Np₂PtRbS₄ in Cmcm, #63 was studied in DFT-r2SCAN, where its average Bader charge of Rb equals 0.81 e, its average Bader charge of Pt equals -0.21 e, its average Bader charge of Np equals 1.88 e and its average Bader charge of S equals -1.09 e.
MnK₂Sb₂Se₆ in C2/m, #12 was studied in r2SCAN+rVV10, where its average Bader charge of K equals 0.80 e, its average Bader charge of Mn equals 1.21 e, its average Bader charge of Sb equals 1.10 e and its average Bader charge of Se equals -0.84 e.
Y₅Ge₃O in P6₃/mcm, #193 was studied in DFT-r2SCAN, where its average Bader charge of Y equals 1.61 e, its average Bader charge of Ge equals -2.18 e and its average Bader charge of O equals -1.53 e.
Within DFT-r2SCAN, BiGa₂Ca₆ in Immm, #71 is found to have an average Bader charge of Ca of 1.19 e, an average Bader charge of Ga of -2.30 e and an average Bader charge of Bi of -2.17 e.
Within DFT-r2SCAN, Al₄Zn₃Ca in P4/mmm, #123 is found to have an average Bader charge of Ca of 1.39 e, an average Bader charge of Zn of -1.71 e and an average Bader charge of Al of 0.94 e.
Within DFT-r2SCAN, orthorhombic Sr₂Si is found to have an average Bader charge of Sr of 1.26 e and an average Bader charge of Si of -2.53 e.
Within DFT-r2SCAN, PbRb₂O₃ in Pnma, #62 is found to have an average Bader charge of Rb of 0.85 e, an average Bader charge of Pb of 1.91 e and an average Bader charge of O of -1.20 e.
AgBa₂F₈ in Immm, #71 was studied in DFT-r2SCAN, where its average Bader charge of Ag equals 1.53 e, its average Bader charge of Ba equals 1.74 e and its average Bader charge of F equals -0.63 e.
Zn₄CsP₃ in P4/mmm, #123 was studied in DFT-r2SCAN, where its average Bader charge of Cs equals 0.78 e, its average Bader charge of Zn equals 0.65 e and its average Bader charge of P equals -1.13 e.
Zn₂PtSr in Pnma, #62 was studied in DFT-r2SCAN, where its average Bader charge of Sr equals 1.35 e, its average Bader charge of Pt equals -1.44 e and its average Bader charge of Zn equals 0.05 e.
V₃Fe₂ZnO₁₁ in P1̄, #2 was studied in r2SCAN+U, where its average Bader charge of Zn equals 1.45 e, its average Bader charge of Fe equals 1.77 e, its average Bader charge of V equals 2.32 e and its average Bader charge of O equals -1.09 e.
WMnPt2 in P4/mmm was studied in DFT-r2SCAN, where its average Bader charge of W equals 0.93 e, its average Bader charge of Mn equals 0.86 e and its average Bader charge of Pt equals -0.90 e.
Within DFT-r2SCAN, PtMg₂LaSi in I4mm, #107 is found to have an average Bader charge of La of 1.58 e, an average Bader charge of Mg of 1.50 e, an average Bader charge of Pt of -2.74 e and an average Bader charge of Si of -1.83 e.
Within DFT-r2SCAN, CoZr₂ in Cmcm, #63 is found to have an average Bader charge of Zr of 0.99 e and an average Bader charge of Co of -1.99 e.
WTmC₂ in Pnma, #62 was studied in DFT-r2SCAN, where its average Bader charge of Tm equals 1.78 e, its average Bader charge of W equals 1.60 e and its average Bader charge of C equals -1.69 e.
Within DFT-r2SCAN, Ti4NbRh3 in P4/mmm is found to have an average Bader charge of Ti of 1.28 e, an average Bader charge of Nb of -0.64 e and an average Bader charge of Rh of -1.49 e.
Within DFT-r2SCAN, CoFe₃Y₂Si₄ in P4̄m2, #115 is found to have an average Bader charge of Y of 1.71 e, an average Bader charge of Fe of -0.16 e, an average Bader charge of Co of -0.69 e and an average Bader charge of Si of -0.56 e.
Within DFT-r2SCAN, Zn₁₁PdMg in C2/m, #12 is found to have an average Bader charge of Mg of 1.61 e, an average Bader charge of Pd of -0.90 e and an average Bader charge of Zn of -0.06 e.
Within r2SCAN+rVV10, Bi₃Ga₄As in R3m, #160 is found to have an average Bader charge of Ga of 0.38 e, an average Bader charge of Bi of -0.28 e and an average Bader charge of As of -0.69 e.
Within DFT-r2SCAN, ZrPd2Pt5 in I4/mmm is found to have an average Bader charge of Zr of 1.96 e, an average Bader charge of Pd of 0.07 e and an average Bader charge of Pt of -0.42 e.
LaBaCl₅ in C2/c, #15 was studied in r2SCAN+rVV10, where its average Bader charge of Ba equals 1.65 e, its average Bader charge of La equals 2.13 e and its average Bader charge of Cl equals -0.76 e.
Within r2SCAN+rVV10, C₁₁H₁₄N₄O₂ in P1, #1 is found to have an average Bader charge of C of 0.33 e, an average Bader charge of H of 0.13 e, an average Bader charge of O of -1.09 e and an average Bader charge of N of -0.81 e.
NbAs in I4₁md, #109 was studied in DFT-r2SCAN, where its average Bader charge of Nb equals 1.12 e and its average Bader charge of As equals -1.12 e.
InPdNiMg in F4̄3m, #216 was studied in DFT-r2SCAN, where its average Bader charge of Mg equals 1.60 e, its average Bader charge of Ni equals -0.65 e, its average Bader charge of Pd equals -1.18 e and its average Bader charge of In equals 0.24 e.